Computed values

compound	symmetry	system	theory	result
Ti2SeS	P-6m2	(11-20) surface, 9.8 Å film	GGA-PBEsol	average nearest-neighbor distance ⟨dNN⟩ 2.418 angstrom; z_max − z_min of the slab's atomic positions 8.763 angstrom; shortest interatomic contact 2.297 angstrom
Ti3CN2	Immm	(001) surface, 9.0 Å film	GGA-PBE	work function φ 2.99 eV
Li4I3Cl	#221	-	PET-OMAD-S (machine-learned potential)	B0 25 GPa
TaTiB4 (tantalum titanium boride)	#191	-	WC	mean density of states in a window of roughly ±0.4 eV centred on EF 0.244 states/eV per atom
AlGa2PAs2	#156	(11-20) face, 4.0 Å film	SCAN	ionization potential 5.73 eV
C16 NiZr2	-	(101) face, 4.1 Å film	GGA-PBE	surface formation energy 1.69 J/m^2
CsRbO2 (cesium rubidium oxide)	#44	-	GGA-PBEsol	volumetric mass density 4.397 g/cc; average nearest-neighbor distance ⟨dNN⟩ 2.176 angstrom; average distance from Cs to its 6 nearest neighbors 2.921 angstrom; average distance from Rb to its 6 nearest neighbors 2.879 angstrom
In2GaAlN4 (indium gallium aluminum nitride)	#6	-	rSCAN	calculated energy gap 0.93 eV